First-principles data

Q: What does DFT (r2SCAN) give for beta-silicon nitride?
A: The calculated band gap is 5.0 eV.
In experiments on Si3N4 (amorphous), the band gap is 5.0 eV (approximate value).

Task: estimate the r²SCAN+rVV10 result for triclinic LiAgTe6 in P1, No. 1.
Answer: volume 30 Å³/atom

Task: estimate the DFT (r2SCAN) result for hexagonal LiNbTe2 in P63/mmc, No. 194.
Answer: shear modulus 35 GPa and Young's modulus 86 GPa

Task: estimate the r²SCAN+rVV10 result for olivine-type Ca2GeS4.
Answer: shear modulus 20 GPa and Young's modulus 51 GPa

Task: estimate the vdW-DF3-opt2 result for rhombohedral As3Se2 in R-3m, No. 166.
Answer: formation energy 0.0 eV/atom

Task: estimate the DFT (PBEsol) result for Os2TiAl in Fm-3m.
Answer: shear modulus 117 GPa and Young's modulus 305 GPa

Q: What does DFT (r2SCAN) give for the (102) surface of Zr6RuOs2 in I4/mcm?
A: The work function is 3.8 eV.

Q: What does Boltzmann equation in PET-MAD, on a structure that the potential relaxed and DFT didn't, with Co's mass set to 27 give for trigonal CoAl5(BO3)6 in P-3, No. 147 (temperature: 300, mass of: Co, mass: 27.0)?
A: The mean lattice thermal conductivity at 300 K by the Boltzmann equation in a learned potential, with one element's mass changed is 37.56 W/(m K), the lattice thermal conductivity in its best direction at 300 K by the Boltzmann equation in a learned potential, with one element's mass changed is 37.66 W/(m K), the lattice thermal conductivity in its worst direction at 300 K by the Boltzmann equation in a learned potential, with one element's mass changed is 37.36 W/(m K), the ratio of the best direction's lattice thermal conductivity to the worst's at 300 K by the Boltzmann equation in a learned potential, with one element's mass changed is 1.01, the mean lattice thermal conductivity with one isotope of each element at 300 K by the Boltzmann equation in a learned potential, with one element's mass changed is 37.95 W/(m K) and the mean width of the phonons, as a share of their frequency, at 300 K by the Boltzmann equation in a learned potential, with one element's mass changed is 0.55 %.

Task: estimate the DFT (r2SCAN) result for cubic Sc3GaC in Pm-3m, No. 221.
Answer: volume 18 Å³/atom

Task: estimate the DFT (r2SCAN) result for the (112) facet of monoclinic CuAuAs2Te2 in Cc, No. 9.
Answer: surface energy 0.3 J/m2

Q: What does DFT (r2SCAN) give for monoclinic AlWO4 in C2/m, No. 12?
A: The mean linear thermal expansion at 300 K in the full quasi-harmonic approximation by r2SCAN is 4.0 10⁻⁶/K, the share of the positive part of the expansion at 300 K that modes with a negative Grüneisen parameter cancel, by r2SCAN is 2 % and the ratio of the lattice thermal conductivity to the linear expansion at 300 K in r2SCAN is 8.64 MW/m.

Q: What does DFT (r2SCAN) give for the (11-26) facet of rhombohedral Ba2La2MgTi3O12 in R-3, No. 148?
A: The ionization potential is 5.7 eV.

Task: estimate the hybrid DFT (HSE06) result for hexagonal lanthana.
Answer: magnetic moment 0.0 μB/atom

Q: What does hybrid DFT (HSE06) give for LiInSeS in F-43m?
A: The calculated band gap is 2.0 eV.

Task: estimate the DFT (r2SCAN) result for the (10-11) facet of D019 ZrNi3 (non-spin-polarized).
Answer: surface energy 2.5 J/m2

Task: estimate the Boltzmann equation in PET-MAD, on a structure that the potential relaxed and DFT didn't result for monoclinic NaLi2BaYCd2Sb4 in P21/m, No. 11 (temperature: 300).
Answer: mean lattice thermal conductivity at 300 K by the Boltzmann equation in a learned potential 1.56 W/(m K), lattice thermal conductivity in its best direction at 300 K by the Boltzmann equation in a learned potential 1.84 W/(m K), lattice thermal conductivity in its worst direction at 300 K by the Boltzmann equation in a learned potential 1.37 W/(m K), ratio of the best direction's lattice thermal conductivity to the worst's at 300 K by the Boltzmann equation in a learned potential 1.34, mean lattice thermal conductivity with one isotope of each element at 300 K by the Boltzmann equation in a learned potential 1.57 W/(m K) and mean width of the phonons, as a share of their frequency, at 300 K by the Boltzmann equation in a learned potential 2.68 %